Within RPBE//rev-vdW-DF2, L12 AlZr3 is found to have a harmonic enthalpy of formation at 298 K of -0.292 eV/atom.
Within HSE06 (partly with r2SCAN force constants) + T-matrix and Boltzmann transport, a C atom occupying a N lattice site in β-silicon nitride (site: N 2c (3-fold axis), charge state: -1, 1E20 defects/cc, w/o free-carrier scattering) (remark: the same calculation in r2SCAN missed its lab check on dopants that give free carriers; the change in the bonds probably reaches beyond the atoms calculated; this method makes the pure crystal's conductivity far too high) is found to have a mean phonon-defect scattering rate from the mass change alone (2 THz) of 0.00063 ns⁻¹, a mean phonon-defect scattering rate from the mass change alone (3 THz) of 0.0043 ns⁻¹, a mean phonon-defect scattering rate from the mass change alone (4 THz) of 0.0088 ns⁻¹, a mean phonon-defect scattering rate from the mass change alone (6 THz) of 0.065 ns⁻¹, a mean phonon-defect scattering rate from the mass change alone (8 THz) of 0.35 ns⁻¹ and a mean phonon-defect scattering rate from the mass change alone (12 THz) of 2.9 ns⁻¹.
Within HSE06 ΔSCF on r2SCAN geometries, a Ga atom (neighbours O at 1.88, 1.88, 1.89, 1.98 and 2.07 Å; nearest metal In at 3.03 Å) in amorphous phase of In-Ga-Zn-O with 4:1:1 cation stoichiometry (no defects, quench #1) (remark: not checked against measurements; a learned potential made the glass) is found to have a core-level Ga 2p binding-energy shift (relative to its element's mean in the defect-free film) of -0.21 eV.
scission of surface-bound SiCl(CH3)3 into surface-bound SiCl(CH3)2 and CH3 on Ru(0001) was studied in harmonic transition-state theory on rev-vdW-DF2 (remark: this method missed its lab check on barriers; only an estimate, as no saddle converged; further bonds break past the saddle), where its log10 of the forward rate constant in s⁻¹ (200 °C) equals 2.1, its log10 of the forward rate constant in s⁻¹ (300 °C) equals 3.6, its log10 of the forward rate constant in s⁻¹ (400 °C) equals 4.7, its log10 of the backward rate constant in s⁻¹ (300 °C, per site at unit coverages) equals -5.5 and its log10 of the reaction probability per collision from the gas (300 °C) equals -6.5.
the aqueous cleavage of the Si-Si bond of SiH3-SiH3 (a cluster model of silicon) by two HF (3 further explicit waters, etchant at 1 mol/L, its parts already together, direct path with no adduct) was studied in LC-ωPBE-D3(BJ)/SMD//B3LYP-D4 (remark: this method missed its lab check), where its Gibbs energy of the reactant complex relative to the separated reactants (25 °C) equals 27.0 kJ/mol, its Gibbs energy of the transition state relative to the separated reactants (Si-F forms, Si-Si breaks and 5 H transfers, 25 °C) equals 132.3 kJ/mol and its Gibbs energy of the product complex relative to the separated reactants (25 °C) equals -44.9 kJ/mol.
oxygen vacancy point defect in non-crystalline InGaZnO4 (number of atoms: 168, sample index: 7) was studied in HISS + transition-state theory with r2SCAN prefactors (remark: a learned potential made the glass; not checked against measurements; corrected for the glass's own relaxation), where its log10 of the defect's diffusivity in cm²/s (charge +2, at 100 °C) equals -24.6, its log10 of the defect's diffusivity in cm²/s (charge +2, at 200 °C) equals -19.6, its log10 of the defect's diffusivity in cm²/s (charge +2, at 300 °C) equals -16.3 and its log10 of the defect's diffusivity in cm²/s (charge +2, at 400 °C) equals -14.0.
[Fe(H2O)6]^3+ + C2H8N2 <=> [Fe(C2H9N2)(OH)(H2O)4]^3+ + H2O (aqueous) (ligand, in any protonation state: ethylenediamine) was studied in r2SCAN-D4/SMD//B3LYP-D4 with 12 explicit outer waters (remark: the same calculation in ωB97M-V/SMD missed its lab check; the method's mean absolute error on like measurements is 1.9 log units; a structure keeps a stray imaginary mode), where its log10 of the binding constant at 25 °C equals 10.0.
An O atom (neighbours Ga at 1.88 Å (which has 3 O), In at 2.17 Å (5 O), In at 2.18 Å (6 O), Zn at 2.44 Å (6 O); 3.19 Å from the defect) at an O vacancy holding one H (charge 0; as H on metal; the missing O was bonded to 3 In and 1 Ga; nearest metals Ga at 1.8 Å, In at 2.4 Å, In at 2.5 Å, In at 2.6 Å and Ga at 3.4 Å) in amorphous phase of In-Ga-Zn-O with 2:1:2 cation stoichiometry was studied in r2SCAN (remark: not checked against measurements; a learned potential made the glass; it may ionize in a larger cell; this form is never the stable one in HSE06), where its isotropic ¹⁷O hyperfine coupling equals -51.7 MHz, its principal ¹⁷O hyperfine value (smallest in size) equals -40.6 MHz, its principal ¹⁷O hyperfine value (middle in size) equals -41.0 MHz and its principal ¹⁷O hyperfine value (largest in size) equals -73.4 MHz.
the reaction Al(iPr-amd)Cl2* → Al(iPr-amd)Cl* + Cl* on Al/Co-terminated CoAl(110) (iPr-amd: N,N'-diisopropylacetamidinate) was studied in harmonic transition-state theory on r2SCAN+rVV10//rev-vdW-DF2 (remark: the same calculation in rev-vdW-DF2 missed its lab check on barriers; the slab's lower magnetic state isn't used), where its log10 of the reaction probability per collision from the gas (300 °C) equals 0.0.
Within HSE06 ΔSCF on r2SCAN+rVV10 geometries, a Cl atom (in Cl3Si; bonded to Si; one of 3 alike) of reacted SiCl4 (split into Cl3Si (on O) and Cl (on Hf)) on amorphous HfO2 with 6.7 OH per nm² (coverage 0.84 per nm²) (remark: its lab check passed, but had no case like this; one small patch, and a learned potential made the glass; other products may be lower) is found to have a core-level Cl 2p3/2 binding energy (from the vacuum level of the adsorbate-free surface, calibrated to one measured line) of 205.12 eV.
the gas-phase reaction Hf(CH3O)3Cp + Si(O)(OSiH3)2 → Hf(OSi(OCH3)(OSiH3)2)(CH3O)2Cp (second reactant: a molecular model of a silanone, which is an Si=O; surface modeled: silica) was studied in PW6B95-D3(BJ)//ωB97X-D3(BJ) (remark: not checked against measurements), where its reaction enthalpy at 298 K equals -340.1 kJ/mol.
A Si atom occupying an Y lattice site in cubic yttrium oxide (Y site (6 × O, 2.25–2.33 Å), q = -1) was studied in r2SCAN, where its Bader charge of Y (mean over 2 atoms 3.6 Å from the defect's centre) equals 2.20 e, its Bader charge of O (one atom 3.8 Å from the defect's centre) equals -1.46 e, its Bader charge of O (one atom 4.0 Å from the defect's centre) equals -1.46 e and its Bader charge of Y (mean over 2 atoms 4.1 Å from the defect's centre) equals 2.20 e.
The 42 In atoms in amorphous phase of In-Ga-Zn-O with 3:1:1 cation stoichiometry (no defects, quench #3) was studied in r2SCAN (remark: not checked against measurements; a learned potential made the glass), where its mean initial-state In 1s binding-energy shift (of the 18 bonded to 5 O, relative to the mean of all) equals 0.08 eV and its mean initial-state In 1s binding-energy shift (of the 23 bonded to 6 O, relative to the mean of all) equals -0.06 eV.
Within B2GP-PLYP-D3(BJ)//ωB97X-D3(BJ), the gas-phase dissociative ionization e⁻ + SnH(NMe2) → SnH + NMe2⁺ + 2 e⁻ (remark: not checked against measurements; a ground state's spin is unsure; the ion is taken intact, though it has a lower isomer) is found to have a thermochemical threshold energy at 0 K of 11.60 eV.
One N2 molecule in fluorosilicate glass (SiOF) with 7% F (modelled as Si36F8O68) (at one cell's bottleneck, centred 2.49 Å from the nearest atom of the undisturbed glass, closest contact N to F 2.69 Å) was studied in r2SCAN+rVV10 (remark: not checked against measurements; the glass is a bond-switching model), where its barrier to permeation (highest point of the easiest path through the glass, relative to the free gas) equals 0.15 eV, its barrier to diffusion (highest point of the easiest path through the glass, relative to the lowest site) equals 0.42 eV and its zero-point correction to the barrier to permeation equals 0.04 eV.
The reaction O-H* + SiMe2(tBu)(NMe2) → O-SiMe2(tBu)* + HNMe2 (SiMe2(tBu)(NMe2) = (tert-butyl)(dimethylamino)dimethylsilane) on methylated amorphous SiO2 with 2.8 × 10¹⁴ Si-CH3/cm² and 1.4 × 10¹⁴ OH/cm² (SiOCH model) (simulation cell cross-section 1.45 nm²) was studied in ωB97M-V//r2SCAN+rVV10 with a CCSD(T) cluster correction (remark: r2SCAN+rVV10 missed its lab check on barriers; one patch of a glass that a learned potential made; the slab may have a lower form), where its transition-state energy (relative to the separated reactants) equals -0.33 eV.
A vacant Al site in theta-alumina (space group C2/m, monoclinic) (charge +1, spin 1, on the Al site with 4 O at a mean 1.77 Å, about C1 symmetry, nucleus: Al with 6 O at 1.84 to 2.00 Å, 1.89 Å from the atom with the most spin, mean of 2 alike) was studied in DD-PBE0 on HSE06 geometries (remark: the state is in doubt), where its quadrupole coupling eQVzz/h of ²⁷Al equals 3.61 MHz and its net spin on the atom (in its Voronoi cell) equals -0.005 electrons.
Within r2SCAN+rVV10, a C atom (in C2H5S; bonded to 3 H and C) of reacted EtSH (split into C2H5S (on Ru) and H (on Ru)) on clean RuAl(110) (θ = 1.00 nm⁻²) (remark: other products may be lower) is found to have a bond length C-H of 1.09 Å, a bond length C-C of 1.51 Å and a height above the adsorbate-free surface's top heavy atom of 3.8 Å.
the gas-phase dissociation AlH2(CF3)⁺ (rearranged) → AlH(CF3) + H⁺ was studied in ωB97M-V//ωB97X-D3(BJ) (remark: not checked against measurements), where its dissociation energy at 0 K equals 7.37 eV.
interstitial hydrogen in amorphous indium gallium zinc oxide (In:Ga:Zn = 1:1:4) (averaged across samples) was studied in HISS + transition-state theory with r2SCAN prefactors (remark: a learned potential made the glass; the activation energy is too high, to judge by measurements), where its log10 of the defect's diffusivity in cm²/s (at 100 °C, Fermi level at the conduction band minimum, with trapping at charge -1) equals -20.7, its log10 of the defect's diffusivity in cm²/s (at 200 °C, Fermi level at the conduction band minimum, with trapping at charge -1) equals -16.5, its log10 of the defect's diffusivity in cm²/s (at 300 °C, Fermi level at the conduction band minimum, with trapping at charge -1) equals -13.7 and its log10 of the defect's diffusivity in cm²/s (at 400 °C, Fermi level at the conduction band minimum, with trapping at charge -1) equals -11.8.
Within RPBE + transition-state theory with a kT/h prefactor, an O vacancy near the SiO2/strained-Si0.5Ge0.5(001) interface, strain set by Si (0.9 Å into the Si0.5Ge0.5 from interface 1, total charge 0, reaction: Si-Si + H2 → Si-H + H-Si) (remark: one path at one site in one model; the reactants have a lower arrangement; not checked against measurements) is found to have a log10 of the zero-point-corrected forward rate per second (at 125 °C) of -5.2 and a log10 of the zero-point-corrected forward rate per second (at 400 °C) of 2.4.
The initial uptake of bis(ethylcyclopentadienyl)ruthenium after the inhibitor (dimethylamino)trimethylsilane (100 Pa; a layer with a one-molecule gap in each cell wherever it stays, which leaves bare Al2O3 with none) on bare Ru(0001) versus bare amorphous Al2O3 (precursor gas at 10 Pa) was studied in transition-state theory on optB88-vdW//r2SCAN+rVV10 (no better than guessing on published processes) (remark: r2SCAN+rVV10 missed its lab check on sticking probabilities; first steps on ideal surfaces, not a film's selectivity; one patch of a glass that a learned potential made; the limits are for a further step that takes 1 s or no time; this approach missed its lab check on selectivity; uptake on Ru(0001) may be too high; uptake on bare Al2O3 may be too high), where its lower limit of log10 of the uptake rate on Ru(0001) over that on bare Al2O3 (250 °C) equals 0.0, its lower limit of log10 of the uptake rate on Ru(0001) over that on bare Al2O3 (350 °C) equals 8.0, its upper limit of log10 of the uptake rate on Ru(0001) over that on bare Al2O3 (250 °C) equals 17.4 and its upper limit of log10 of the uptake rate on Ru(0001) over that on bare Al2O3 (350 °C) equals 17.4.
Ru(acac)3 adsorbed on 4H-SiC(0001), with one OH on each top Si atom (non-dissociative adsorption, θ = 0.56 nm⁻²) was studied in r2SCAN+rVV10 (remark: an idealized termination), where its deformation energy of the surface equals 0.06 eV, its deformation energy of the adsorbate equals 0.07 eV, its interaction energy of the deformed adsorbate and surface equals -0.84 eV and its nonlocal dispersion term of the adsorption energy equals -0.60 eV.
gaseous MnO⁻ (quintet, anion of: manganese monoxide) was studied in ωB97X-D3(BJ), where its Hirshfeld charge on the Mn atom equals -0.40 e, its Hirshfeld charge on the O atom equals -0.60 e, its Hirshfeld spin population on the Mn atom equals 3.90 and its Hirshfeld spin population on the O atom equals 0.10.